Calculated properties

Mg2ZnCl6 (C2/m) by LDA → electron effective mass 1.08 m_e
Ni2PCl (P-4m2) by PBE → E_form -0.24 eV/atom
Hg2Mg3S4Se (R3m), +2% biaxial strain parallel to (0001) by PBEsol → cell parameter a 4.198 angstrom, c-axis lattice parameter 48.83 angstrom, density 4.554 g cm⁻³, mean distance to the closest neighbouring atom 2.508 angstrom, distance from mercury to the closest atom in its first coordination shell 2.555 angstrom, longest Hg–X distance (X = first-shell neighbor) 2.614 angstrom
LaSbN2I2 (Pmm2) by vdW-DF (remark: doubtful) → density of electronic states g(E) within roughly 0.2 eV on either side of the Fermi level 0.567 states/eV per atom
VTa2Si6 (Fmmm) by SevenNet-l3i5 (machine-learned potential) → E_form -0.39 eV/atom
Ta2SiGe (Pmm2), +1.5% uniaxial strain along [010], other dimensions held by PBEsol → softest optical mode frequency at q = 0 (negative if unstable) 123.2 cm^-1
antifluorite Mg2Ge (Fm-3m) by PBE+rVV10L → softest optical mode frequency at q = 0 (negative if unstable) 211.9 cm^-1
Pb3Zr2TiO9 (Pm) by PBEsol → electron effective mass 0.33 m_e
Ba2ZrTiO6 (P4mm), +1.5% biaxial strain parallel to (001) by PBEsol → softest optical mode frequency at q = 0 (negative if unstable) 81.03 cm^-1, relative permittivity εr (electronic contribution, averaged over directions) 5.393, isotropically averaged refractive index n(λ → ∞) 2.322, refractive index difference ne − no -0.075
SrSnO3 (P4/mbm), +1.6% biaxial strain parallel to (001) by rigid-ion Morse (force field) → E(ε) − E(0) 5.597 meV per atom, average in-plane stress (tensile positive) 4.081 GPa
Ti2NbVO8 (C2/m), under 3 GPa by LDA → net spin moment 0.16 μ_B/atom
h-BN, -1% biaxial strain parallel to (0001) by GFN1-xTB (tight binding) (remark: doubtful) → mh* (harmonic average over directions) 1.227 m_e
In2GaAl3P6 (P-4m2), -2% biaxial strain parallel to (110) by HSE06@PBE → calculated min. direct gap 2.185 eV
layered LiNiO2 (R-3m), +3.6% biaxial strain parallel to (0001) by PBE → cell volume per atom 9.1 A^3/atom
Sc3Al2B3N8 (Pmm2) by PBE+D3(BJ) → cell volume per atom 12.1 A^3/atom
LuIn2N3 (Immm) by MACE-MPA-0 (machine-learned potential) → softest optical mode frequency at q = 0 (negative if unstable) 105.4 cm^-1
Sn2GeC (I2_12_12_1) by PBEsol → cell volume per atom 20.9 A^3/atom
B3P2N, 2D slab by PET-OMAD-S (machine-learned potential) → in-plane ⟨Y2D⟩ 155.8 N/m
B2NAs (Cm) by GFN1-xTB (tight binding) → density of electronic states g(E) within roughly 0.2 eV on either side of the Fermi level 0.249 states/eV per atom, mean Fermi velocity ⟨vF⟩ 3.333 10⁵ m/s
PdAg2Cu3Sn2 (Pm), -2.4% uniaxial strain along [100] by PBE → cell parameter a 4.940 angstrom, unit-cell parameter b 4.630 angstrom, c-axis lattice parameter 5.744 angstrom, density 9.482 g cm⁻³, mean distance to the closest neighbouring atom 2.760 angstrom, distance from palladium to the closest atom in its first coordination shell 2.781 angstrom
SnO, 2D slab, uniaxial strain εyy = +2.25%, y in-plane and ⊥ shortest lattice vector by PBE → VBM depth below vacuum 5.32 eV
TiMoS2Se2 (P3m1), (0001) in-plane biaxial strain of +4.5%, no out-of-plane cell relaxation by rVV10 → E(ε) − E(0) 47.71 meV per atom, average in-plane stress (tensile positive) 7.538 GPa
Sr2ZrCP4 (C2/m) by PBE → average distance from the P site to its 2 nearest neighbors 2.361 angstrom
GeSi11C2 (R3m), -2.4% biaxial strain parallel to (0001) by PBEsol → cell volume per atom 16.7 A^3/atom